| formula | case | method | Hirshfeld partial charge on molybdenum [e] | Hirshfeld charge on each O atom [e] | total Hirshfeld charge of the coordinated NH2 group [e] | Hirshfeld q of the N,N'-iPr2-acetamidinate ligand [e] | Mo Hirshfeld spin population | Hirshfeld spin population per O atom |
|---|---|---|---|---|---|---|---|---|
| gaseous MoO2(NH2)(iPr-amd)⁻ | doublet, anion of: amido(N,N'-diisopropylacetamidinato)dioxomolybdenum | ωB97X-D3(BJ) | 0.74 | -0.49 | -0.28 | -0.48 | 0.78 | 0.05 |